Computed values

r2SCAN+U predicts that FeF3 (space group Cmcm) has a ρ_calc of 3.51 g/cc and a ΔE vs. competing phases of 165 meV per atom. In experiments on FeF3 (D0_12, R-3c), the density is 3.52 g/cm³.
r2SCAN+U predicts that BaCoInO4 (space group P1) (remark: the magnetic order is undecided) has a highest magnetic moment on any atom of 2.84 Bohr magnetons and a saturation magnetisation μ_0M_s of 0.17 T.
r2SCAN predicts that a (10-10) slab of ordered Sr1.5Ca1.5Al2TeO9 (space group P321) has a γ_surf of 1.18 J/m2.
HSE06 predicts that CaCO3 (space group P21/c) (remark: with a line 82% as strong at 935 cm⁻¹) has a frequency of the most intense IR-active phonon with the HSE06 hybrid functional of 1303 cm⁻¹.
r2SCAN gives NbSiO4 (space group P1) a ρ_calc of 3.74 g/cc, a ΔE vs. competing phases of 38 meV per atom, a cohesive energy of the solid of 6.61 eV per atom and a total DOS at the Fermi energy of 0.06 per eV per atom.
r2SCAN+DMFT at 300 K with a fixed double counting, paramagnetic gives Sc2Mn3Si (space group P63/mmc) (double counting: fixed, bands: r2scan, kelvin: 300) a paramagnetic DMFT band gap of 0.0 eV, a largest long-lived local moment of the paramagnet along a single axis from dynamical mean-field theory of 0.54 Bohr magnetons and a largest equal-time local moment ⟨m_z²⟩^(1/2) from dynamical mean-field theory (DMFT) of 2.29 Bohr magnetons.
r2SCAN gives Fe2IrGa (space group P4/mmm) an E(lowest collinear) − E(spin spiral) of 0.0 meV per magnetic atom, a spin-spiral rotation angle per unit length of 0 ° per nm, a spin-spiral turn angle between the closest neighbors that turn, measured from collinear alignment of 0.00 ° and a fraction of the spin-twist energy cost canceled by competing exchange interactions of 30 %.
r2SCAN+U predicts that Co2MnO3 (space group Imm2) has a ρ_calc of 4.98 g/cc and a ΔE vs. competing phases of 11 meV per atom.